Simulation summary

transition-state theory on ωB97M-V//r2SCAN+rVV10 gives the reaction [C2H4S2]H* + HfCl4 → [C2H4S2]HfCl3* + HCl at a full inhibitor layer of 1,2-ethanedithiol (bound by ethanedithiol + NH2* → C2H5S2* + NH3; 3.4 per nm²), less one molecule per cell, on amorphous Si3N4 with 4.3 NH2 and 4.3 NH per nm² (1.16 nm² cell, gas at 10 Pa) (remark: not checked against measurements; a lower path may exist; its edge-sharing tetrahedra may be unusually reactive; one patch of a glass that a learned potential made; the reference layer relaxed to a lower form; the slab has a lower form; with estimated vibrations) an Arrhenius activation energy E_a with the adsorbed state as initial state, T = 250 °C of 1.71 eV, a log10(k/s⁻¹) from the adsorbed state at 250 °C of -3.4, a common logarithm of the rate coefficient for the reverse process (per second) at 250 °C of 9.3 and a base-10 logarithm of the reactive sticking coefficient, 250 °C of -7.2.

transition-state theory on rev-vdW-DF2//r2SCAN+rVV10 predicts that the reaction Ru(CO)3(tmm·H)* + H2 → RuH(CO)3(tmm·H)* + H* (with that H on an atom that held the fragment, and then RuC7H8O3 leaves to the gas) on amorphous Ta2O5 at a coverage of 4.7 OH/nm² after conversion of one O-H* site to O-Ru(CO)3(tmm·H)* by Ru(tmm)(CO)3 with no gaseous byproduct (at a gas pressure of 10 Pa, in a 1.27 nm² simulation cell) (remark: not checked against measurements; one patch of a glass that a learned potential made; the slab has a lower form) has an Arrhenius activation energy E_a with the adsorbed state as initial state, T = 250 °C of 1.07 eV, a log10(k/s⁻¹) from the adsorbed state at 250 °C of 1.0, a common logarithm of the rate coefficient for the reverse process (per second) at 250 °C of -0.3, an Arrhenius activation energy for product desorption into the gas phase at 250 °C of 0.82 eV, a log10 of the first-order rate constant for desorption of the gaseous product in s⁻¹ at 250 °C of 11.3 and a base-10 logarithm of the reactive sticking coefficient, 250 °C of -9.9.

transition-state theory on rev-vdW-DF2//r2SCAN+rVV10 gives the reaction Ru(tmm)(CO)3 → C7H5O3Ru* + H* (by C-H scission; Ru(tmm)(CO)3 = tricarbonyl(trimethylenemethane)ruthenium) at a full inhibitor layer of aniline (bound by aniline → C6H6N* + ½ H2; 2.0 per nm²), less one molecule per cell, on bare W(110) (1.48 nm² cell, gas at 10 Pa) (remark: not checked against measurements; with estimated vibrations) an Arrhenius activation energy E_a with the adsorbed state as initial state, T = 250 °C of 0.34 eV, a log10(k/s⁻¹) from the adsorbed state at 250 °C of 9.8, a common logarithm of the rate coefficient for the reverse process (per second) at 250 °C of 4.2 and a base-10 logarithm of the reactive sticking coefficient, 250 °C of 0.0.

transition-state theory on rev-vdW-DF2//r2SCAN+rVV10 gives the reaction MoO2Cl2 → MoO2Cl2* (in which the surface's O-Si bond parts) at a full inhibitor layer of (dimethylamino)trimethylsilane (bound by SiMe3(NMe2) → SiC3H9* + C2H6N*; 0.7 per nm²) on dried a-SiO2 substrate with strained Si exposed at the surface and free OH at 1.4 groups/nm² (at a gas pressure of 10 Pa, in a 1.45 nm² simulation cell) (remark: not checked against measurements; an unconfirmed saddle; one patch of a glass that a learned potential made; the slab has a lower form; with estimated vibrations) an Arrhenius activation energy E_a with the adsorbed state as initial state, T = 400 °C of 0.86 eV, a log10(k/s⁻¹) from the adsorbed state at 400 °C of 5.9, a common logarithm of the rate coefficient for the reverse process (per second) at 400 °C of 2.2 and a log10 of the forward rate per site in s⁻¹ at 400 °C, ignoring the reverse reaction of -1.8.

transition-state theory on HSE06-D3(BJ)//r2SCAN+rVV10 gives the reaction O-H* + Hf(NMe2)4 → O-Hf(NMe2)3* + HNMe2 (Hf(NMe2)4 = tetrakis(dimethylamido)hafnium) at a full inhibitor layer of bis(dimethylamino)dimethylsilane (bound by SiMe2(NMe2)2 + H* → SiC4H12N* + C2H7N; 1.8 per nm²) on amorphous Al2O3 with 7.2×10¹⁴ OH/cm² (at a gas pressure of 10 Pa, in a 1.11 nm² simulation cell) (remark: not checked against measurements; one patch of a glass that a learned potential made; the slab has a lower form; the top may be a constrained point on the way into the layer; with estimated vibrations) an Arrhenius activation energy E_a with the adsorbed state as initial state, T = 250 °C of 0.37 eV, a log10(k/s⁻¹) from the adsorbed state at 250 °C of 4.6, a common logarithm of the rate coefficient for the reverse process (per second) at 250 °C of 5.5 and a base-10 logarithm of the reactive sticking coefficient, 250 °C of -9.0.

transition-state theory on optB88-vdW//r2SCAN+rVV10 predicts that the reaction Hf(NMe2)4 → C8H23HfN4* + H* (by C-H scission; Hf(NMe2)4 = tetrakis(dimethylamido)hafnium) at a full inhibitor layer of 1-octanethiol (bound by OctSH → C8H17S* + ½ H2; 6.1 per nm²), less one molecule per cell, on pristine Cu(111) (at a gas pressure of 10 Pa, in a 1.48 nm² simulation cell) (remark: not checked against measurements; from a constrained structure, not a true saddle; with estimated vibrations) has an Arrhenius activation energy E_a with the adsorbed state as initial state, T = 250 °C of 4.84 eV, a log10(k/s⁻¹) from the adsorbed state at 250 °C of -36.7 and a base-10 logarithm of the reactive sticking coefficient, 250 °C of -49.0.

transition-state theory on optB88-vdW//r2SCAN+rVV10 predicts that the reaction O-H* + MoO2Cl2 → O-MoO2Cl* + HCl at a full inhibitor layer of 3-hexyne (bound by hexyne + H* → C6H11*; 2.5 per nm²) on amorphous HfO2 with 6.7×10¹⁴ OH/cm² (at a gas pressure of 10 Pa, in a 1.19 nm² simulation cell) (remark: not checked against measurements; an unconfirmed saddle; one patch of a glass that a learned potential made; with estimated vibrations) has an Arrhenius activation energy E_a with the adsorbed state as initial state, T = 400 °C of 0.55 eV, a log10(k/s⁻¹) from the adsorbed state at 400 °C of 7.7 and a base-10 logarithm of the reactive sticking coefficient, 400 °C of -6.1.

transition-state theory on r2SCAN+rVV10 predicts that the reaction thiophene → C4H4S* (with its ring open) on pristine Ru(0001) (at a gas pressure of 10 Pa, in a 1.01 nm² simulation cell) (remark: this method missed its lab check on sticking probabilities) has an Arrhenius activation energy E_a with the adsorbed state as initial state, T = 250 °C of 0.21 eV, a log10 of the forward prefactor in s⁻¹ at 250 °C, with the adsorbed state as the initial state of 13.5, a log10(k/s⁻¹) from the adsorbed state at 250 °C of 11.5, a common logarithm of the rate coefficient for the reverse process (per second) at 250 °C of 0.9 and a base-10 logarithm of the reactive sticking coefficient, 250 °C of 0.0.

transition-state theory on optB88-vdW//r2SCAN+rVV10 predicts that the reaction Ru(EtCp)2 → C14H17Ru* + H* (by C-H scission, on the surface's metal atoms; Ru(EtCp)2 = bis(ethylcyclopentadienyl)ruthenium) at a full inhibitor layer of N,N-dimethylaniline (bound by PhNMe2 → C8H10N* + ½ H2; 2.2 per nm²), less one molecule per cell, on bare TiN(100) surface (at a gas pressure of 10 Pa, in a 1.78 nm² simulation cell) (remark: not checked against measurements; a higher saddle may lie on the way; an unconfirmed saddle; its electronic state is in doubt; with estimated vibrations) has an Arrhenius activation energy E_a with the adsorbed state as initial state, T = 250 °C of 2.52 eV, a log10(k/s⁻¹) from the adsorbed state at 250 °C of -10.8, a common logarithm of the rate coefficient for the reverse process (per second) at 250 °C of 6.9 and a base-10 logarithm of the reactive sticking coefficient, 250 °C of -14.9.

transition-state theory on rev-vdW-DF2//r2SCAN+rVV10 predicts that the reaction O-H* + MoCl5 → O-MoCl4* + HCl at a full inhibitor layer of bis(dimethylamino)dimethylsilane (bound by SiMe2(NMe2)2 + H* → SiC4H12N* + C2H7N; 1.4 per nm²), less one molecule per cell, on Cu2O(100) with 5.6 bridging OH per nm² (a model of copper's native oxide) (1.43 nm² cell, gas at 10 Pa) (remark: not checked against measurements; with estimated vibrations) has an Arrhenius activation energy E_a with the adsorbed state as initial state, T = 400 °C of 0.52 eV, a log10(k/s⁻¹) from the adsorbed state at 400 °C of 9.3, a common logarithm of the rate coefficient for the reverse process (per second) at 400 °C of 9.8 and a base-10 logarithm of the reactive sticking coefficient, 400 °C of 0.0.

transition-state theory on optB88-vdW//r2SCAN+rVV10 predicts that the reaction Mo(cht)(CO)3 → Mo(cht)(CO)2* + CO* (Mo(cht)(CO)3 = tricarbonyl(cycloheptatriene)molybdenum) at a full inhibitor layer of butylphosphonic acid (bound by BuPO3H2 → PC4H10O3* + ½ H2; 5.9 per nm²) on pristine Mo(110) (at a gas pressure of 10 Pa, in a 1.54 nm² simulation cell) (remark: not checked against measurements; a structure isn't fully relaxed; a surface atom is drawn up, over an unknown barrier; from a constrained structure, not a true saddle; with estimated vibrations) has an Arrhenius activation energy E_a with the adsorbed state as initial state, T = 250 °C of 5.64 eV, a log10(k/s⁻¹) from the adsorbed state at 250 °C of -44.7 and a base-10 logarithm of the reactive sticking coefficient, 250 °C of -57.6.